formula & symmetry & theory & remark & enthalpy of mixing ΔH$_{mix}$ from the R$\bar{3}$m end members NbS$_{2}$ and WS$_{2}$ [meV atom⁻¹] \\
\hline
NbW$_{3}$S$_{8}$ & R$\bar{3}$m, no. 166 & DFT (LDA) & doubtful: it includes the strain energy of another functional's geometry & -9.366 \\
NbWS$_{4}$ & P2/m, no. 10 & DFT-r2SCAN & doubtful: it includes the strain energy of another functional's geometry & 4.710 \\
Nb$_{3}$WS$_{8}$ & R$\bar{3}$m, no. 166 & DFT (LDA) & doubtful: it includes the strain energy of another functional's geometry & 5.018 \\